{"formula": "Sr₃CrN₃(0001) slab", "sg": "#176", "case": "10.5-Å-thick slab", "xc": "DFT-PBEsol", "remark": "doubtful", "conduction band minimum below the vacuum level [eV]": 2.33}
{"formula": "Sb₂S₃", "sg": "#164", "case": "2D slab, 2L", "xc": "rev-vdW-DF2", "conduction band minimum below the vacuum level [eV]": 5.30}
{"formula": "chalcostibite CuSbS₂(010) slab", "case": "5.7-Å-thick slab", "xc": "DFT-PBE", "conduction band minimum below the vacuum level [eV]": 4.13, "experiment": "CuSbS2 (Pnma): electron affinity = 3.43 eV (XPS)"}
{"formula": "MgHgO₂(112̄0) slab", "sg": "#156", "case": "6.7-Å-thick slab", "xc": "DFT-PBEsol", "conduction band minimum below the vacuum level [eV]": 4.69}